rev-vdW-DF2 predicts that Nb in place of one Ir atom 4.6 Å below the stepped Ir(211) surface has a height of Nb above the clean surface's top atoms of -4.58 Å, a displacement of Nb from the lattice site of 0.02 Å, a distance from Nb to the nearest Ir of 2.72 Å, a Bader charge of Nb of 1.47 e and a largest displacement of a host atom of 0.05 Å.
rev-vdW-DF2 predicts that Nb on one N site 2.1 Å below the TiN(100) surface (remark: metastable, as a structure with a displaced host atom lies over 1 eV lower) has a height of Nb above the clean surface's top atoms of -2.49 Å, a displacement of Nb from the lattice site of 0.79 Å, a distance from Nb to the nearest Ti of 2.19 Å, a distance from Nb to the nearest N of 2.33 Å, a Bader charge of Nb of -0.19 e and a largest displacement of a host atom of 0.51 Å.
rev-vdW-DF2 gives substitutional Nb at the Mo site 2.3 Å below the Mo/Si-terminated (110) surface of tetragonal MoSi$_2$ a height of Nb above the clean surface's top atoms of -2.26 Å, a displacement of Nb from the lattice site of 0.05 Å, a distance from Nb to the nearest Si of 2.63 Å, a distance from Nb to the nearest Mo of 3.17 Å, a Bader charge of Nb of 0.71 e and a largest displacement of a host atom of 0.08 Å.
rev-vdW-DF2 predicts that one substitutional Nb in the first layer of Ni(111) in its ferromagnetic state has a height of Nb above the clean surface's top atoms of 0.15 Å, a displacement of Nb from the lattice site of 0.15 Å, a distance from Nb to the nearest Ni of 2.50 Å, a Bader charge of Nb of 1.08 e, a change in the slab's magnetic moment of -4.3 μB and a largest displacement of a host atom of 0.05 Å.